Calculated properties

Task: estimate the PBE0-D3(BJ)//ωB97X-D3(BJ) result for the gas-phase dissociation W(CO)5(SMe2) → W(CO)4(SMe2) + CO (remark: not checked against measurements).
Answer: BDE(0 K) 1.91 eV

Task: estimate the HSE06 result for the Au_Si–Ge_Si complex in c-Si (net spin 2 μB at charge +1 and 3 μB at charge 0) (remark: the spin is unsure; such barriers missed their lab check, and real ones can be far lower).
Answer: Marcus barrier for conduction-band electron capture by the +1 charge state 1.61 eV and non-radiative hole-capture barrier by Marcus theory, starting from charge state 0 0.06 eV

Task: estimate the HSE06 result for an O atom (bonded to 1 N at 1.38 Å, 1 Hf at 2.16 Å and 1 In at 2.32 Å; bonded to the added N; 0.9 Å into the amorphous In2O3 from the interface) at an O vacancy with added N (charge +4; spin moment 1 μB; 0.3 Å into the amorphous In2O3 from the interface) in a stack of amorphous In2O3 with an amorphous HfO2 overlayer (remark: one small model of the interface; includes a wider rearrangement of the stack; atoms move off their sites).
Answer: ground-state intrinsic atomic orbital charge q_IAO of O -0.47 e

Task: estimate the r2SCAN result for polar orthorhombic (Pca21) ZrO2 with N on 3.12% of the anion sites and Cl on 3.12% of the anion sites (stress-free, Zr32O60N2Cl2 cell).
Answer: ⟨ε^S⟩, static relative permittivity 26.8, static relative permittivity ε_r along the long axis a at constant strain 22.9, ε_b at fixed strain (static) 28.1 and static relative permittivity ε_r along the polar c-axis at constant strain 29.4

Task: estimate the r2SCAN on HSE06 geometries result for the S_P–S_P complex in zinc-blende GaP in F-43m, cubic (charge +1, spin 1/2, about C2v symmetry, nucleus: P with 4 Ga at 2.36 Å, 5.97 Å from the atom with the most spin, mean of 4 alike) (remark: this charge is never the stable one; the isotropic part lacks core polarization).
Answer: A_iso(³¹P) 41.1 MHz and ³¹P anisotropic hyperfine coupling constant b (A∥ = a + 2b) 2.26 MHz

Q: What does r2SCAN give for phosphorus at the coincidence-lattice interface of molybdenum (110) with the nitrogen-terminated (0001) face of WC-type TaN (most stable interstitial site, one solute atom per 1.05 nm², matched at 15:14 surface cells, rotated by 0.4°, TaN strained by 1.4% and -0.7%) (remark: not checked against measurements; an idealized interface, with no sites tried inside the TaN)?
A: The segregation energy relative to a substitutional site in bulk Mo (negative = favorable segregation) is 0.24 eV.

Task: estimate the LC-ωPBE-D3(BJ)/SMD//B3LYP-D4 with no outer waters and a literature proton hydration energy result for H⁺ release from aqueous [Pb(C2H7O7P2)(H2O)4]⁺ with elimination of H2O to form dissolved [Pb(C2H6O7P2)(H2O)3] (ligand, in any protonation state: 1-hydroxyethane-1,1-diphosphonate) (remark: the same calculation in ωB97M-V/SMD missed its lab check; the method's mean absolute error on like measurements is 4.1 log units).
Answer: pKa (25 °C) -2.0

Task: estimate the rev-vdW-DF2 result for solid Cr(C10H14O)(CO)3 (C10H14O has SMILES CCOCCc1ccccc1) (molecular crystal, space group P21/c, 4 formula units per primitive cell) (remark: this method missed its lab check on differences between like compounds).
Answer: zero-point energy change on sublimation -4.3 kJ/mol

Task: estimate the r2SCAN result for an O atom (neighbours Zn at 1.91 Å (which has 4 O), In at 2.08 Å (5 O), Zn at 2.21 Å (4 O), In at 2.25 Å (6 O); 2.56 Å from the defect) at an O vacancy holding one H (charge -1; as H on metal; the missing O was bonded to 3 In and 1 Zn; nearest metals In at 1.6 Å, In at 2.0 Å, Zn at 2.1 Å, In at 2.7 Å and In at 3.4 Å) in amorphous 5:1:3 indium-gallium-zinc oxide (remark: not checked against measurements; a learned potential made the glass; it may ionize in a larger cell; metals trap two of the electrons, and in HSE06 such forms are almost never as stable as charge +1; without the cell's charged background, about 0.2 eV higher per unit of positive charge; with the core hole its sign may differ).
Answer: initial-state O 1s core-level binding energy shift relative to the O average in the defect-free film -0.14 eV and O 1s BE shift (initial state only, same atom, defective minus pristine) -0.39 eV

Q: What does HSE06 give for the H_i–H_i complex in cubic Y2O3 in Ia-3, cubic (charge +1, spin 1/2, about C1 symmetry, nucleus: Y with 6 O at 2.28 to 2.30 Å and 1 H at 2.44 Å, 2.44 Å from the atom with the most spin) (remark: this charge is never the stable one; the isotropic part lacks core polarization)?
A: The A_iso(⁸⁹Y) is 8.91 MHz and the axial component b of the ⁸⁹Y hyperfine tensor (where A∥ = a + 2b) is -0.28 MHz.

Q: What does ωB97M-V/C-PCM//B3LYP-D4 give for the cleavage of the Ge–Si bond by aqueous NH2O⁻ in the Ge(SiH3)3-SiH3 cluster model of SiGe (3 further explicit waters, etchant at 1 mol/L, direct path with no adduct) (remark: this method missed its lab check; rough, as its top isn't a saddle; ωB97M-V's barriers for Ge and SiGe are far above those from measured etch rates)?
A: The ΔG‡ at 25 °C (maximum rise in G from the reactants or any prior minimum) is 132.5 kJ/mol and the log10 of the Eyring rate constant per bond (s⁻¹) at 25 °C and 1 M etchant is -10.4.

Task: estimate the PW6B95-D3(BJ)//ωB97X-D3(BJ) result for the gas-phase protolysis MgCp2 + N2H4 → Mg(NH2NH)Cp + CpH.
Answer: heat of reaction ΔH at 298 K 87.2 kJ/mol

Task: estimate the r2SCAN+rVV10 result for Pca2₁ ZrO2 with La on 6.25% and Ta on 6.25% of the cation sites ((001) film at +2% biaxial strain, one quasi-random Zr28La2Ta2O64 cell, uniform polarization reversal with the polar and spacer layers swapping roles) (remark: not checked against measurements).
Answer: energy of the switched state relative to the initial state, with the dopant sites unchanged -4.0 meV per formula unit and ferroelectric polarization P_s along c, half of the total reversal 2P_s 42.6 μC/cm²

Task: estimate the r2SCAN on HSE06 geometries result for Ca on Al's site next to Ti on Al's site in wurtzite AlN in P63mc (charge -1, spin 1/2, about Cs symmetry, nucleus: N with 3 Al at 1.86 to 1.87 Å and 1 Ti at 2.05 Å, 2.05 Å from the atom with the most spin).
Answer: net spin within the atom's Voronoi cell 0.032 electrons

Q: What does HSE06 on r2SCAN+rVV10 geometries give for zinc blende AlN with Mg on 12.5% of the cation sites and Hf on 12.5% of the cation sites (stress-free, one quasi-random Al36Mg6Hf6N48 cell) (remark: not checked against measurements)?
A: The ΔE relative to wurtzite is 120.9 meV per formula unit.

Q: What does r2SCAN give for the Mg_Hf–V_O complex in HfZrO4 in Pc, monoclinic (on the O site with 2 Hf + 1 Zr neighbours at a mean 2.11 Å, net spin 0 μB at charge 0 and 1 μB at charge -1) (remark: the host also self-traps holes; such barriers missed their lab check, and real ones can be far lower)?
A: The ΔE_b for hole capture, q = -1 (classical, from potential energy curves along the configuration coordinate) is 1.63 eV and the non-radiative hole-capture barrier by Marcus theory, starting from charge state -1 is 1.63 eV.

Task: estimate the transition-state theory with Eckart tunneling on ωB97M-V//ωB97X-D3(BJ) result for the gas-phase oxidative addition Ru(cod)(CO)2 + H2O → RuH(cod)(OH)(CO)2 (cod: 1,5-cyclooctadiene) (remark: this method missed its lab check on rates; may be far slower at low pressure).
Answer: log10 k at 100 °C (high-pressure limit, k in cm³ molecule⁻¹ s⁻¹) -24.0, log10 k at 200 °C (high-pressure limit, k in cm³ molecule⁻¹ s⁻¹) -22.0, log10 k at 300 °C (high-pressure limit, k in cm³ molecule⁻¹ s⁻¹) -20.6 and log10 k at 400 °C (high-pressure limit, k in cm³ molecule⁻¹ s⁻¹) -19.6

Task: estimate the rev-vdW-DF2 result for the reaction CH4* → CH3* + H* on Ru(10-15) precovered with 7.4 CH3 per nm² (1.35 nm² cell) (remark: this method missed its lab check on clean surfaces' barriers).
Answer: activation energy (E_a) relative to the adsorbed reactant state 1.03 eV, activation energy of the reverse reaction from the separately adsorbed products 0.50 eV, transition-state energy relative to the gas-phase reactant 0.83 eV and ΔE_TS relative to the clean surface (gas-phase reference for both) 0.63 eV

Q: What does rev-vdW-DF2 give for CO adsorbed on a (110) molybdenum surface already carrying 2.3 acetylacetonate groups per square nanometer (1.75 nm² cell, acac: acetylacetonate) (remark: the layer has a lower arrangement that the search missed)?
A: The net adsorbate charge (Bader partitioning of the electron density) is -0.68 e, the work-function difference between the surface with and without the adsorbate is 0.06 eV and the top harmonic vibrational frequency of the adsorbed species is 1723 cm^-1.

Task: estimate the rev-vdW-DF2 result for an ordered monolayer of the phosphonic acid C6H6F9O3P (R-PO(OH)2 → RPO3H* + ½ H2, R = 1H,1H,2H,2H-perfluorohexyl) on pristine Co(0001) (2.72 molecules per nm², 1 per cell) (remark: this kind of calculation missed its lab check; such changes were mostly too negative).
Answer: coating-induced work function change -1.13 eV

Q: What does r2SCAN ΔSCF on r2SCAN+rVV10 geometries give for an O atom (in CH3O; bonded to C, and to Si of the surface) of reacted SiPh(OMe)3 (split into C8H11O2Si (on O) and CH3O (on Si)) on amorphous SiO2 after drying, with 1.4 free OH/nm² and exposed, strained Si centers (coverage 0.69 per nm²) (remark: not checked against measurements; one small patch, and a learned potential made the glass; the surface is metastable, as it has a lower form; other products may be lower)?
A: The core-level O 1s binding-energy shift (relative to O bonded to C and Si in gaseous SiPh(OMe)3) is -0.37 eV and the initial-state part of the O 1s shift (relative to O bonded to C and Si in gaseous SiPh(OMe)3) is 0.25 eV.

Task: estimate the r2SCAN with half a core hole result for an O atom (neighbours Ga at 1.84 Å (which has 4 O), Ga at 1.97 Å (5 O), Zn at 2.03 Å (5 O), In at 2.64 Å (5 O); 2.25 Å from the defect) at an O vacancy (charge +2; the missing O was bonded to 1 In and 2 Ga; nearest metals Ga at 2.0 Å, In at 2.6 Å, Zn at 2.8 Å, Ga at 2.8 Å and Ga at 3.2 Å) in amorphous InGaZnO4 of low density (5.24 g/cm³) (1 eV broadening, energy scale calibrated to ZnO's measured peak) (remark: not checked against measurements; a learned potential made the glass; includes a lasting rearrangement of the glass).
Answer: X-ray absorption cross-section σ at O K-edge peak 1 of 3 1.06 Mb, maximum cross-section σ_max of O K-edge absorption peak 2 of 3 0.80 Mb and photoabsorption cross-section σ at the 3rd of 3 O K-edge peaks 1.07 Mb

Q: What does r2SCAN ΔSCF give for an O atom (of a hydroxyl; neighbours Zn at 1.96 Å (which has 4 O), Zn at 2.01 Å (4 O); H at 0.969 Å; 0.97 Å from the defect) at interstitial H (charge -1; as a hydroxyl; nearest metals Ga at 2.3 Å, Zn at 2.3 Å, Zn at 2.6 Å, Zn at 2.7 Å and Zn at 2.8 Å) in amorphous 1:3:6 indium-gallium-zinc oxide (remark: a learned potential made the glass; metals trap two of the electrons, and in HSE06 such forms are almost never as stable as charge +1; without the cell's charged background, about 0.2 eV higher per unit of positive charge)?
A: The ΔE_B(O 1s) with respect to the pristine-film O average is 0.17 eV.

Task: estimate the PBEsol result for randomly placed Co atoms on Ti sites in TiSi2 in Fddd, orthorhombic (2.9 per 100 lattice sites, or 9% of the Ti sites).
Answer: electronic density of states at the Fermi energy, N(E_F) 0.38 states/(eV atom)

Task: estimate the r2SCAN on a learned potential's geometries result for a single C atom inserted into amorphous Al60Ti40 (mean over cells) (remark: a learned potential made the glass; too high, as those sites weren't relaxed in DFT).
Answer: median energy of its other sites above the most stable 1.63 eV

Task: estimate the r2SCAN result for an O atom (bonded to 4 Zn; 3.34 Å from the defect) at an O vacancy with one H 4.2 Å away (charge -1; as H on metal; the missing O was bonded to 2 In and 2 Zn; the metals nearest to the vacant site are In at 1.6 Å, Zn at 2.0 Å, Zn at 2.5 Å, In at 3.1 Å and Zn at 3.3 Å) in a-InZnO (In:Zn = 1:2) (remark: such values missed their lab check; a learned potential made the glass; it may ionize in a larger cell; metals trap two of the electrons, and in HSE06 such forms are almost never as stable as charge +1).
Answer: ¹⁷O quadrupole coupling C_Q (eQV_zz/h) -3.58 MHz and quadrupolar asymmetry parameter η_Q 0.86

Task: estimate the r2SCAN+rVV10 result for a C atom (bonded to 2 H, N and C) of intact adsorbed HNEtMe on pristine Cu(111) (coverage 1.14 per nm²).
Answer: length of the C–H bond 1.10 Å, length of the C–N bond 1.48 Å, d(C–C) 1.51 Å and vertical distance above the highest heavy atom of the adsorbate-free surface 3.0 Å

Q: What does r2SCAN give for polar orthorhombic (Pca21) Hf0.5Zr0.5O2 with Y on 3.12% of the cation sites and F on 1.56% of the anion sites (stress-free, one quasi-random Zr16Hf15YO63F cell, uniform polarization reversal with the polar and spacer layers swapping roles) (remark: not checked against measurements; another path to the same state is lower)?
A: The ΔE_sw (switching barrier) is 73.0 meV per formula unit.

Q: What does HSE06 + transition-state theory with a kT/h prefactor give for near-interface Si dangling bond (back bonds: 2 Si, 1 O) in HfO2 on Si(001) (0.4 Å into the Si from interface 1, the upper (001) face of Si against HfO2, total charge 0, reaction: Si• + H2S → Si-SH + H) (remark: one path at one site in one model; the bonds that change differ from those named; the released atom ends up bonded, not free; not checked against measurements)?
A: The log10(k_reverse [s⁻¹]) at 125 °C, incl. ZPE is 9.2 and the log10(k_reverse [s⁻¹]) at 400 °C, incl. ZPE is 10.9.

Q: What does HSE06 give for N on O's site next to Zn on Al's site in α-Al2O3 in R-3c (charge -1, spin 1/2, about C1 symmetry, nucleus: Al with 5 O at 1.87 to 1.98 Å and 1 N at 1.88 Å, 1.88 Å from the atom with the most spin) (remark: the isotropic part lacks core polarization)?
A: The isotropic ²⁷Al HFCC is -27.2 MHz and the axial part b of the aluminum-27 hyperfine interaction (A∥ = A_iso + 2b) is 1.32 MHz.

Task: estimate the PBEsol result for Si3N4 in P31c, trigonal (α-Si3N4-type structure, in tension along [0001], other stresses relaxed).
Answer: true stress at 1% elongation 3.78 GPa, true stress at 2.5% elongation 9.25 GPa, true stress at 5% elongation 17.8 GPa, true stress at 7.5% elongation 25.6 GPa, true stress at 10% elongation 32.7 GPa and true stress at 12.5% elongation 39.0 GPa

Task: estimate the rev-vdW-DF2 result for Al(iPr-amd)I adsorbed on Al-terminated Ni2Al3(10-11) (iPr-amd: N,N'-diisopropylacetamidinate) (remark: some starts fell apart, so it may be short-lived).
Answer: shortest Al_ads–Al_surf distance 2.52 Å, nearest-neighbour C_ads–Al_surf distance 2.08 Å, nearest-neighbour N_ads–Al_surf distance 2.02 Å, d_Al–C of the adsorbed species 2.51 Å, maximum C-C bond length within the adsorbate 1.53 Å and d_Al–N of the adsorbed species 1.97 Å